Simulation summary

Formula & Case & Functional & Remark & Ge 2p core-level shift relative to the perfect crystal [eV] \\
\hline
germanium-I & (In_Ge + Sb_Ge) complex, at the measured lattice, charge 0, atom: Ge with 3 Ge at 2.42 to 2.43 Å and 1 In at 2.54 Å, 2.5 Å from the defect & PBEsol ΔSCF on r²SCAN geometries & such values missed their lab check; one k-point can split like atoms by about 0.3 eV & -0.33 \\